Simulation summary

vdW-DF3-opt2 gives a neutral B interstitial in Cu9Zn2Ge (P4/mmm) (48-atom cell, from the pure elements) (remark: doubtful: it includes the strain energy of another functional's geometry) a formation energy of 2.24 eV.

PBEsol gives Cd substituting for Al in LaYPd4Al2 (P-6m2) (1 in 8) a density of states within about 0.4 eV of the Fermi energy of 0.536 states/eV per atom.

mBEEF predicts that the (0001) surface of Sc3S2 (R-3c) (5.8 Å film) has a density of states within about 0.2 eV of the Fermi energy of 1.039 states/eV per atom.

PBEsol predicts that Mg<sub>4</sub>WTe<sub>3</sub>O<sub>16</sub> (C2, monoclinic) has a mean atomic volume of 11.1 Å3/atom.

SCAN+rVV10 gives the BiAsS<sub>3</sub> (001) surface (Pnma, orthorhombic) (thickness t = 19.5 Å) an electron affinity of 4.69 eV.

r²SCAN predicts that a neutral lanthanum monovacancy (V<sub>La</sub>) in LaRuNAs (P4/nmm, tetragonal) (32-atom cell, chemical potentials of the pure elements) has a formation energy of 4.48 eV.

PBEsol predicts that the GaAl<sub>4</sub>P<sub>4</sub>As (010) surface (Cm, monoclinic) (thickness t = 7.8 Å) has an electron affinity of 4.41 eV.

r²SCAN gives MgHf<sub>4</sub>N<sub>5</sub> (I4/m, tetragonal) an a-axis length of 7.112 Å, a c-axis length of 4.483 Å, a theoretical density of 11.84 g/cm^3, an avg. NN distance r<sub>NN</sub> of 2.229 Å and a minimum atomic pair distance r<sub>min</sub> of 2.226 Å.

optPBE-vdW predicts that FePd2Cu (P4/mmm) has a density of states within about 0.2 eV of the Fermi energy of 0.729 states/eV per atom, a Fermi-surface average of v<sub>F</sub> of 3.987 10⁵ m/s, a near-E<sub>F</sub> spin polarization of -58.09 % and a maximum site-projected spin moment of 2.995 Bohr magnetons.

r²SCAN predicts that PdPt3Se8 (R-3) (remark: doubtful: differences from other cells or methods may come from unequal k-meshes, smearings or other settings) has an incompressibility of 111 GPa.

PBEsol predicts that ZnHfO<sub>3</sub> (R-3, rhombohedral) has a theoretical density of 8.494 g/cm^3, an avg. NN distance r<sub>NN</sub> of 2.028 Å, an a-axis length of 5.321 Å, a c-axis length of 13.96 Å and a mean separation ⟨d⟩ between hafnium and its 6 closest neighbors of 2.081 Å.

r²SCAN+D3(BJ) predicts that AlGa<sub>3</sub>Te<sub>2</sub>Se<sub>2</sub> (P1, triclinic) has a mean atomic volume of 27.6 Å3/atom.

PBEsol predicts that a neutral titanium monovacancy (V<sub>Ti</sub>) (next to 8 Rh and 4 Ti) in Ti<sub>5</sub>MnRh<sub>6</sub> (P2/m, monoclinic) (24 atoms per supercell) has a density of states within about 0.4 eV of the Fermi energy of 0.780 states/eV per atom, a near-E<sub>F</sub> spin polarization of -7.68 %, a total magnetization of the cell of 7.744 Bohr magnetons and a maximum site-projected spin moment of 3.563 Bohr magnetons.

r²SCAN+D3(BJ) predicts that a neutral oxygen interstitial (O<sub>i</sub>) in WMoS<sub>2</sub>Se<sub>2</sub> (P-6m2, hexagonal) (36-atom cell, chemical potentials of the pure elements) (remark: doubtful: the cells may differ in a second way, such as a distortion that only some of them made, so their differences needn't come from the stated change) has a formation energy of -0.05 eV.

N12 gives iron substituting for manganese (Fe<sub>Mn</sub>) in Mg<sub>3</sub>MnO<sub>4</sub> (Cmmm, orthorhombic) (1 out of 8) a total magnetization of the cell of 1 Bohr magnetons and a maximum site-projected spin moment of 4.331 Bohr magnetons.

PBEsol predicts that TiNH (P4/nmm, tetragonal) has a mean atomic volume of 9.3 Å3/atom.

PBEsol gives a neutral W vacancy (next to 3 C and 3 N) in TiWCN (P3) (36-atom cell, from the pure elements) a formation energy of 6.58 eV.

SevenNet-l3i5 (machine-learned potential) gives CaTi<sub>2</sub>O<sub>4</sub> (Cmcm, orthorhombic) a formation enthalpy of -2.97 eV per atom.

HSE06 gives a Re-on-Sn substitution in scrutinyite-type tin(IV) oxide (1 in 8) a substitution energy E<sub>sub</sub> of 1.17 eV.

HSE06 gives neutral antisite manganese on the sulfur sublattice (Mn<sub>S</sub>) in Zr<sub>6</sub>MnS<sub>2</sub> (P31m, trigonal) (27 atoms per supercell) a density of states within about 0.4 eV of the Fermi energy of 0.559 states/eV per atom, a near-E<sub>F</sub> spin polarization of -4.21 % and a maximum site-projected spin moment of 4.125 Bohr magnetons.

r²SCAN gives neutral antisite nickel on the iron sublattice (Ni<sub>Fe</sub>) in FeNi<sub>7</sub> (P4/mmm, tetragonal) (32 atoms per supercell) a density of states within about 0.4 eV of the Fermi energy of 1.012 states/eV per atom, a near-E<sub>F</sub> spin polarization of -71.87 %, a total magnetization of the cell of 29.73 Bohr magnetons and a maximum site-projected spin moment of 3.153 Bohr magnetons.

r²SCAN predicts that As substituting for S (site 3 of 3) in a sheet of In2S3 (1 in 12) (remark: doubtful) has an electron affinity of 5.26 eV.

HSE06 gives the MgAgF<sub>4</sub> (001) surface (P2<sub>1</sub>/c, monoclinic) (thickness t = 10.8 Å) a theoretical band gap E<sub>g</sub> of 0.00 eV.

MS-PBEl gives Hf<sub>6</sub>Ta<sub>2</sub>Si<sub>2</sub>GeC (C2, monoclinic) a formation enthalpy of -0.47 eV per atom.